DFT results

VOTe (Cmmm) was studied in DFT (PBE), where its net magnetization equals 0.5 μB per atom.
A sheet of TiVO4 (-0.8% biaxial strain in its plane) was studied in DFT (PBEsol), where its net magnetization equals 0.2 μB per atom.
Li2FeTe2 (P-4m2) was studied in DFT (PBE) (remark: not the ground state; doubtful), where its net magnetization equals 0.8 μB per atom.
CaFeO2 (P4/mmm) (on the lattice of CaCuO2) was studied in SCAN, where its net magnetization equals 0.9 μB per atom.